rhombohedral Li7Cu2N3 (R-3m, no. 166) by r2SCAN shifted to the HSE06 gap → direct absorption at 589 nm 11 per μm
C14H8ClCuN4 (P2/c) by r2SCAN+rVV10 shifted to the HSE06 gap → direct absorption at 589 nm 4.3 per μm
monoclinic Cu2PuBr8 (C2/m, no. 12) by r2SCAN+rVV10 shifted to the HSE06 gap → direct absorption at 589 nm 30 per μm
trigonal CaPuIrO6 (P-31c, no. 163) by r2SCAN shifted to the HSE06 gap → direct absorption at 589 nm 19 per μm
LaSeS (P21/c) by r2SCAN shifted to the HSE06 gap → direct absorption at 589 nm 27 per μm, efficiency of an ideal solar cell 0.5 μm thick by direct absorption 1.3 %
monoclinic TlTcH2Br8 (C2/m, no. 12) by r2SCAN+rVV10 shifted to the HSE06 gap → direct absorption at 589 nm 5.4 per μm
triclinic LaAg2MnCl8 (P-1, no. 2) by r2SCAN+U+rVV10 shifted to the HSE06 gap → direct absorption at 589 nm 8.6 per μm
hexagonal CsNpSe2 (P63/mmc, no. 194) by r2SCAN+rVV10 shifted to the HSE06 gap → direct absorption at 589 nm 12 per μm
monoclinic Au3PoO6 (C2/m, no. 12) by r2SCAN shifted to the HSE06 gap → direct absorption at 589 nm 29 per μm
monoclinic Rb2MgPu2S6 (C2/m, no. 12) by r2SCAN+rVV10 shifted to the HSE06 gap → direct absorption at 589 nm 13 per μm
monoclinic CsAgVBr6 (C2, no. 5) by r2SCAN+U+rVV10 shifted to the HSE06 gap → direct absorption at 589 nm 10 per μm
RuOBrCl (Imm2) by r2SCAN+rVV10 shifted to the HSE06 gap → direct absorption at 589 nm 66 per μm
monoclinic Rb3TbSb2Te6 (C2/m, no. 12) by r2SCAN+rVV10 shifted to the HSE06 gap (remark: 4f levels left out) → direct absorption at 589 nm 9.5 per μm
triclinic Ra2Po3 (P-1, no. 2) by r2SCAN+rVV10 shifted to the HSE06 gap → direct absorption at 589 nm 40 per μm
Ag5Ni2F12 (C2/m) by r2SCAN+U shifted to the HSE06 gap → direct absorption at 589 nm 25 per μm
triclinic CuSe2Br6 (P-1, no. 2) by r2SCAN+rVV10 shifted to the HSE06 gap → direct absorption at 589 nm 11 per μm